compound, space group, case, functional, remark, isotropic ¹⁷⁷Hf hyperfine coupling a [MHz], axial ¹⁷⁷Hf hyperfine coupling b (A∥ = a + 2b) [MHz]
monoclinic HfO₂, -, "vacancy–aluminum defect pair (V_O–Al_Hf), charge 0, spin 1/2, on the O site with 3 Hf at a mean 2.08 Å, about C1 symmetry, nucleus: Hf with 7 O at 2.05 to 2.25 Å, 3.38 Å from the atom with the most spin", DD-PBE0 on HSE06 geometries, "hardly checked against measurements for such a metal; the orbital term is left out, and may be large; the isotropic part lacks core polarization", 20.9, 0.44
zircon-type HfSiO₄, -, "oxygen vacancy (V_O), charge -3, spin 1/2, about Cs symmetry, nucleus: Hf with 8 O at 2.09 to 2.38 Å, 5.79 Å from the atom with the most spin", PBEsol on HSE06 geometries, "hardly checked against measurements for such a metal; the state is in doubt; the orbital term is left out, and may be large; the isotropic part lacks core polarization", -5.97, -0.70
monoclinic HfZrO₄, No. 7, "nitrogen interstitial defect (Nᵢ), polar orthorhombic phase, Hf and Zr in alternate (001) planes, charge -2, spin 1/2, about C1 symmetry, nucleus: Hf with 7 O at 2.06 to 2.35 Å and 1 N at 2.46 Å, 2.46 Å from the atom with the most spin", DD-PBE0 on HSE06 geometries, this charge is never the stable one; the isotropic part lacks core polarization, 30.3, 4.89